Computed values

Calculations on the (01-18) surface plane of CuPt-ordered Ga0.5Al0.5As in R3m, no. 160 with HSE06, as a correction to r2SCAN+rVV10 yield a HSE06 depth of the valence band maximum below the vacuum level of 5.53 eV and a HSE06 electron affinity of 3.76 eV. With HSE06, as a correction to r2SCAN+rVV10, we obtain for the (11-26) surface plane of rhombohedral Li2ZrTeO6 in R3, no. 146 a HSE06 depth of the valence band maximum below the vacuum level of 7.58 eV and a depth of the HSE06 conduction band edge below the vacuum level at the most stable surface of 2.67 eV. Calculations on the (10-10) surface plane of trigonal ordered CdTe0.8Se0.2 in P3m1, no. 156 with HSE06, as a correction to r2SCAN+rVV10 yield a HSE06 depth of the valence band maximum below the vacuum level of 5.70 eV and a depth of the HSE06 conduction band edge below the vacuum level at the most stable surface of 4.46 eV. With HSE06, as a correction to r2SCAN+rVV10, we obtain for the (010) surface plane of monoclinic Ga4SnS7 in Pc, no. 7 a HSE06 depth of the valence band maximum below the vacuum level of 6.38 eV and a depth of the HSE06 conduction band edge below the vacuum level at the most stable surface of 3.07 eV. Calculations on the (100) surface plane of orthorhombic CdAlSbTe in Pmn21, no. 31 (against: Si) with HSE06, as a correction to r2SCAN+rVV10 yield a HSE06 depth of the valence band maximum below the vacuum level of 5.41 eV and a HSE06 electron affinity of 3.57 eV. Calculations on the (001) surface plane of tetragonal TlNdTe4 in P4/nbm, no. 125 with HSE06, as a correction to r2SCAN+rVV10 (remark: 4f levels left out) yield a HSE06 depth of the valence band maximum below the vacuum level of 3.80 eV and a depth of the HSE06 conduction band edge below the vacuum level at the most stable surface of 3.25 eV. With HSE06, as a correction to r2SCAN+rVV10, we obtain for the (100) surface plane of orthorhombic CaPbAl4O8 in Imm2, no. 44 a HSE06 depth of the valence band maximum below the vacuum level of 7.62 eV and a depth of the HSE06 conduction band edge below the vacuum level at the most stable surface of 2.31 eV. Calculations on the (10-110) surface plane of rhombohedral PbSn4Te5 in R-3m, no. 166 with HSE06, as a correction to r2SCAN+rVV10 yield a HSE06 depth of the valence band maximum below the vacuum level of 4.07 eV and a HSE06 electron affinity of 3.71 eV. With HSE06, as a correction to r2SCAN+rVV10, we obtain for the (001) surface plane of monoclinic NaTaO3 (sodium tantalate) in C2/m, no. 12 a HSE06 depth of the valence band maximum below the vacuum level of 6.72 eV and a depth of the HSE06 conduction band edge below the vacuum level at the most stable surface of 1.44 eV. With HSE06, as a correction to r2SCAN+rVV10, we obtain for the (010) surface plane of wurtz-stannite Ag2CdGeS4 (atoms: as cut) a HSE06 depth of the valence band maximum below the vacuum level of 5.55 eV and a HSE06 electron affinity of 3.68 eV. With HSE06, as a correction to r2SCAN+rVV10, we obtain for the (20-1) surface plane of monoclinic TlCr3S5 in C2/m, no. 12 (remark: about 0.5 eV more on a face of like energy) a HSE06 depth of the valence band maximum below the vacuum level of 5.33 eV and a HSE06 electron affinity of 3.71 eV. With HSE06, as a correction to r2SCAN+rVV10, we obtain for the (010) surface plane of columbite magnesium niobate (remark: about 0.7 eV less on a face of like energy) a HSE06 depth of the valence band maximum below the vacuum level of 8.54 eV and a HSE06 electron affinity of 3.34 eV. Calculations on the (110) surface plane of tetragonal Ag3InGa2Te6 in I-4, no. 82 with HSE06, as a correction to r2SCAN+rVV10 yield a HSE06 depth of the valence band maximum below the vacuum level of 5.38 eV and a depth of the HSE06 conduction band edge below the vacuum level at the most stable surface of 4.08 eV. With HSE06, as a correction to r2SCAN+rVV10, we obtain for the (011) surface plane of weberite-type Gd3NbO7 in Cmcm, no. 63 (remark: the crystal distorts in a learned potential) a HSE06 depth of the valence band maximum below the vacuum level of 6.98 eV and a depth of the HSE06 conduction band edge below the vacuum level at the most stable surface of 2.69 eV. With HSE06, as a correction to r2SCAN+rVV10, we obtain for the (100) surface plane of orthorhombic In3PTe3 in Pmn21, no. 31 a HSE06 depth of the valence band maximum below the vacuum level of 5.06 eV and a depth of the HSE06 conduction band edge below the vacuum level at the most stable surface of 4.49 eV. With HSE06, as a correction to r2SCAN+U+rVV10, we obtain for the (010) surface plane of monoclinic RbGdW2O8 in C2/c, no. 15 a HSE06 depth of the valence band maximum below the vacuum level of 5.50 eV and a HSE06 electron affinity of 0.41 eV. With HSE06, as a correction to r2SCAN+rVV10, we obtain for the (11-20) surface plane of rhombohedral CdGa4Sb4S in R3m, no. 160 a HSE06 depth of the valence band maximum below the vacuum level of 4.76 eV and a depth of the HSE06 conduction band edge below the vacuum level at the most stable surface of 3.89 eV. Calculations on the (010) surface plane of monoclinic CuCdGaS3 in Cm, no. 8 with HSE06, as a correction to r2SCAN+rVV10 yield a HSE06 depth of the valence band maximum below the vacuum level of 5.63 eV and a HSE06 electron affinity of 4.17 eV. With HSE06, as a correction to r2SCAN+rVV10, we obtain for the (0001) surface plane of rhombohedral GeSb2Se4 in R3m, no. 160 (remark: from the mean of two unlike faces; a learned potential puts a cut that couldn't be used 0.08 J/m² lower) a HSE06 depth of the valence band maximum below the vacuum level of 4.46 eV and a depth of the HSE06 conduction band edge below the vacuum level at the most stable surface of 4.17 eV. With HSE06, as a correction to r2SCAN+rVV10, we obtain for the (11-1) surface plane of monoclinic ZrSnO4 in P2/c, no. 13 (remark: about 0.5 eV less on a face of like energy) a HSE06 depth of the valence band maximum below the vacuum level of 8.52 eV and a depth of the HSE06 conduction band edge below the vacuum level at the most stable surface of 3.24 eV. Calculations on the (110) surface of HgCdSe2 in I-42d with HSE06, as a correction to r2SCAN+rVV10 yield a HSE06 depth of the valence band maximum below the vacuum level of 5.99 eV and a HSE06 electron affinity of 5.32 eV. With HSE06, as a correction to r2SCAN+rVV10, we obtain for the (111) surface plane of cubic K3BiTe3 in P213, no. 198 a HSE06 depth of the valence band maximum below the vacuum level of 4.20 eV and a HSE06 electron affinity of 2.06 eV. With HSE06, as a correction to r2SCAN+rVV10, we obtain for the (111) surface plane of monoclinic Tl2BiSbTe4 in P2/m, no. 10 (remark: about 0.9 eV more on a face of like energy) a HSE06 depth of the valence band maximum below the vacuum level of 4.44 eV and a depth of the HSE06 conduction band edge below the vacuum level at the most stable surface of 3.98 eV. With HSE06, as a correction to r2SCAN+rVV10, we obtain for the (101) surface of Cd2MnO4 in Pbam a HSE06 depth of the valence band maximum below the vacuum level of 6.18 eV and a depth of the HSE06 conduction band edge below the vacuum level at the most stable surface of 3.63 eV.